Calculated properties

| crystal | system | theory | remark | mean size of the quadrupole coupling C_Q of ¹⁷O (over all) [MHz] | mean size of the quadrupole coupling C_Q of ¹⁷O (over the 61 bonded to 3 metals) [MHz] | mean size of the quadrupole coupling C_Q of ¹⁷O (over the 35 bonded to 4 metals) [MHz] |
|---|---|---|---|---|---|---|
| a-InGaZnO4 at a low density of 5.24 g/cm³ | 96 O atoms, defect-free, quenched sample 6 | LAK on r2SCAN geometries | such values missed their lab check; a learned potential made the glass | 3.66 | 4.34 | 2.48 |